Calculated properties

According to DFT (PBEsol), the 180° domain wall parallel to (11-20) in AlN (wurtzite, P6_3mc) (armchair inversion domain boundary, -1% biaxial strain perpendicular to the c axis) (remark: not checked against measurements) has a domain-wall energy of 310.6 mJ/m², an energy barrier for domain-wall motion by one step, per unit area of 310.3 mJ/m² and a polarisation change across the domain wall of 277.3 μC/cm².

At the r2SCAN on r2SCAN+rVV10 geometries level, the 180° domain wall parallel to (11-20) in Al<sub>0.583</sub>Sc<sub>0.208</sub>Y<sub>0.208</sub>N (wurtzite, P6_3mc) ({11-20} inversion domain boundary, 240 sites, one random draw of the alloy disorder) (remark: not checked against measurements) shows a domain-wall energy of 175 mJ/m² and a mean domain-wall motion barrier (rigid planar wall, one step) of 135 mJ/m².

At the DFT (PBEsol) level, the 180° domain wall on (100) in polar orthorhombic (Pca21) HfO2 (with the tetragonal pattern kept and the polar layers in register, strained across the polar axis by 0% along a and +1.5% along b) (remark: not checked against measurements) shows a domain-wall energy of 208.9 mJ/m², a barrier for the whole wall to move one step, with oxygen staying in its cation tetrahedron of 123.2 mJ/m² and a ΔP across the wall (O staying in its cation tetrahedron) of 104.4 μC/cm².

According to LDA on r2SCAN+rVV10 geometries, the 180° domain wall on (10-10) in R3c LiNbO3 (the X wall, at -3% biaxial strain across the polar axis) (remark: not checked against measurements; the cell's two walls differ) has a domain-wall energy of 160.5 mJ/m² and an energy barrier for domain-wall motion by one step, per unit area of 40.1 mJ/m².

According to r2SCAN on r2SCAN+rVV10 geometries, the 180° domain wall on (10-10) in wurtzite Al0.574Mg0.213Ti0.213N (the zigzag inversion boundary IDB*, one random arrangement of 216 sites) (remark: not checked against measurements) has a domain-wall energy of 184 mJ/m² and a mean domain-wall motion barrier (rigid planar wall, one step) of 298 mJ/m².

According to HSE06 on r2SCAN+rVV10 geometries, the 180° domain wall parallel to (10-10) in Zn<sub>0.500</sub>Mg<sub>0.500</sub>O (wurtzite, P6_3mc) (zigzag IDB* wall, 1 random configuration, cell size 216 sites) (remark: not checked against measurements) has a domain-wall energy of 126 mJ/m² and a mean domain-wall motion barrier (rigid planar wall, one step) of 204 mJ/m².

According to r2SCAN meta-GGA, the 180-degree domain wall lying in (010) in ferroelectric Pca21 Hf<sub>0.5</sub>Zr<sub>0.5</sub>O<sub>2</sub> (with the tetragonal pattern kept and the polar layers in register, cations ordered in planes that alternate along c, at -1% biaxial strain across the polar axis) (remark: not checked against measurements) has a domain-wall energy of 380.7 mJ/m², a barrier for the whole wall to move one step, with oxygen staying in its cation tetrahedron of 35.4 mJ/m² and a ΔP across the wall (O staying in its cation tetrahedron) of 110.7 μC/cm².

According to HSE06 on r2SCAN+rVV10 geometries, the 180° domain wall parallel to (31-40) in ZnO (wurtzite, P6_3mc) (array of kinks spaced 3.5 cells apart on an IDB*, wall moves as the kinks move, -2% equibiaxial strain in the (0001) plane) (remark: not checked against measurements) has a domain-wall energy of 178.5 mJ/m² and an energy barrier for domain-wall motion by one step, per unit area of 81.7 mJ/m².